DFT results

unsupported 8-cation-layer Hf<sub>0.5</sub>Zr<sub>0.5</sub>O<sub>2</sub> (112) slab cleaved from the tetragonal P42/nmc phase, indexed on a 3.6 × 3.6 × 5.2 Å cell, Hf and Zr in alternate planes, with 1 × (O replaced by NH) on each face per 37 Å² cell / r²SCAN+rVV10 (remark: not checked against measurements; it may have no barrier to the lower form; only metastable) / polar displacement of the cations relative to the anions in the film's middle (in-plane magnitude): 0.039 Å / polar displacement of the cations relative to the anions in the film's middle (out-of-plane magnitude): 0.000 Å